Computed values

Crystal  Symmetry  System  Theory  Result
Mn6Co5Ga  #65  -  r2SCAN  lattice constant a 4.098 Å; lattice constant b 12.31 Å; lattice constant c 5.842 Å; density 7.823 g/cm³; mean distance to the nearest neighbour 2.470 Å; shortest distance between two atoms 2.447 Å
Sr2Ag5Zn5  #47  Ba dopant on a Sr site (next to 10 Ag and 8 Zn), substituted fraction x = 1/4  r2SCAN  lattice constant a 4.464 Å; lattice constant b 5.495 Å; lattice constant c 9.901 Å; mean distance from the doped site to its 18 nearest neighbours 3.522 Å; change in volume per atom 1.713 %
beta-NbPt3  -  Mn dopant on a Pt site (site 3 of 4), substituted fraction x = 1/24  PBEsol  lattice constant a 4.871 Å; lattice constant b 5.520 Å; lattice constant c 9.295 Å; mean distance from the doped site to its 12 nearest neighbours 2.774 Å; change in volume per atom -0.255 %
SrPb2Te3  #12  In dopant on a Pb site, substituted fraction x = 1/10  r2SCAN  lattice constant a 8.045 Å; lattice constant b 14.01 Å; lattice constant c 4.655 Å; mean distance from the doped site to its 6 nearest neighbours 3.217 Å; change in volume per atom -0.714 %
BaInAuGe2  I4mm  -  r2SCAN  lattice constant a 4.797 Å; lattice constant c 10.72 Å
UO2Cl  -  freestanding sheet  PBEsol  lattice constant a 3.922 Å; lattice constant b 4.111 Å; mean distance to the nearest neighbour 2.260 Å; height between the outermost atoms 7.116 Å; mean distance from Cl to its 3 nearest neighbours 2.804 Å
NbOI3  C2  Br substituting for I (site 3 of 3), 5.56% Br  r2SCAN+rVV10  lattice constant a 14.51 Å; lattice constant b 3.928 Å; lattice constant c 12.54 Å; mean distance from the doped site to its nearest neighbour 2.458 Å; change in volume per atom -0.700 %
Ca4NiO6  #167  -  HSE06  lattice constant a 9.098 Å; lattice constant c 11.07 Å
MgCd4Zn2Te7  Imm2  Hg substituting for Zn (site 1 of 2), 1 in 4  r2SCAN  lattice constant a 4.552 Å; lattice constant b 4.556 Å; lattice constant c 45.30 Å; mean distance from the doped site to its 4 nearest neighbours 2.849 Å; change in volume per atom 1.523 %
Bi2Te2S  P-1  Sn substituting for Bi (3-fold site), 1 in 12  PBEsol  lattice constant a 4.271 Å; lattice constant b 6.232 Å; lattice constant c 11.99 Å; mean distance from the doped site to its 3 nearest neighbours 2.648 Å; change in volume per atom -0.922 %
LiBaBi  P4/nmm  -  r2SCAN  lattice constant a 5.049 Å; lattice constant c 7.730 Å
SrRh4P3  #123  Se dopant on a P site (4-fold site), substituted fraction x = 1/12  r2SCAN  lattice constant a 3.924 Å; lattice constant c 8.750 Å; mean distance from the doped site to its 4 nearest neighbours 2.521 Å; change in volume per atom 1.184 %